DFT results

formula & case & theory & remark & reactive adsorption energy from the gas (negative if exothermic) [eV] \\
\hline
SiCl$_4$ on GaN(10$\bar{1}$0) with every top Ga capped by one OH and every top N capped by one H & coverage 1.01 per nm², reacted: split into SiOHCl3 (with OH from the surface, unbound) and Cl (on Ga), 1 Si-Cl bond opened & RPBE-D3//r²SCAN+rVV10 & not checked against measurements; other products may be lower & -1.50 \\